Simulation summary

With r2SCAN+rVV10, we obtain for the Nb_5 cluster on α-cristobalite SiO2(101) (2.4 OSiMe3/nm², 2.4 OH/nm²) (lowest-energy structure found, unreacted with the surface) (remark: this method missed its lab check; an atom lies within the surface; may include a change of the surface itself; rests on an intact structure that is metastable against reacting with the surface) an Eb = [n E_adatom/slab − E_cluster/slab − (n − 1) E_slab]/n of 2.83 eV and a dissociation energy for loss of one atom as an isolated adatom of 4.04 eV.
Calculations on the wet-etch step in which F⁻, with NH4⁺ present, breaks the Si-Si bond of Si(OH)F-Si on an edge of a ten-atom silicon cluster terminated by H (cluster model of the (100) Si face), in aqueous solution (with 3 extra water molecules treated explicitly, 1 mol L⁻¹ preassembled etchant, via an associative pathway) with LC-ωPBE-D3(BJ)/SMD//B3LYP-D4 (remark: this method missed its lab check) yield a free energy of the pre-reaction complex with respect to the isolated reactants at 25 °C of 14.4 kJ mol⁻¹, a ΔG of the first intermediate (adduct) vs. separated reactants at 25 °C of 4.7 kJ mol⁻¹, a Gibbs energy change from the separated reactants to transition state 2 (Si–Si bond scission) at 25 °C of 50.8 kJ mol⁻¹, a free energy of intermediate 2, with the bond cleaved and a new group on the centre, relative to the isolated reactants at 25 °C of 43.5 kJ mol⁻¹, a free energy of the H-transfer transition state TS3 relative to the isolated reactants at 25 °C of 41.2 kJ mol⁻¹ and a G(product complex) − G(separated reactants) at 25 °C of -58.3 kJ mol⁻¹.